First-principles data

H interstitial in amorphous In-Ta-O (In:Ta = 5:1) (mean of the values at the individual sites) was studied in r²SCAN (remark: a learned potential made the glass; not checked against measurements; in r2SCAN it would probably ionise first at most sites), where its min. hopping barrier (single hop), H moving among metals, charge state -1 equals 0.96 eV.
Within r²SCAN, an O vacancy with one H inside, in amorphous InSbO (cation ratio In:Sb = 5:1) (mean of the values at the individual sites) (remark: a learned potential made the glass; not checked against measurements; in r2SCAN it would probably ionise first at some sites) is found to have a lowest saddle-point energy relative to the metal-bound H state for a single hop to a hydroxyl, q = +1 of 0.86 eV and a min. hopping barrier (single hop), H moving among metals, charge state +1 of 1.75 eV.
Within DD-PBE0, a-In-Ga-Zn-O (In:Ga:Zn = 3:2:1) containing an O_i defect (mean of the values at the individual sites) (remark: a learned potential made the glass; not checked against measurements; it may sooner change its charge at some sites; a lower hop is often missed) is found to have a lowest single-hop barrier (charge -2, the spare oxide ion moves on) of 0.79 eV.
interstitial H in amorphous In-Sn-Zn oxide (In:Sn:Zn = 4:1:1) (mean over sites) was studied in HSE06 (relaxed in HSE06) (remark: a learned potential made the glass; not checked against measurements; in r2SCAN it would probably ionise first at some sites; a larger cell would probably lower r2SCAN's barrier at some sites), where its min. hopping barrier (single hop), H moving among metals, charge state -1 equals 0.75 eV.